Calculated properties

Bi₂RuO₇ in #46
functional: r2SCAN+rVV10
average volume per atom: 15.3 Å^3/atom

SrSnNbN₃ in #11
functional: r2SCAN
average volume per atom: 16.4 Å^3/atom

BaY₂TiO₆ in #146
functional: r2SCAN
average volume per atom: 13.8 Å^3/atom

Bi₂SO₅ in #7
functional: r2SCAN+rVV10
average volume per atom: 13.8 Å^3/atom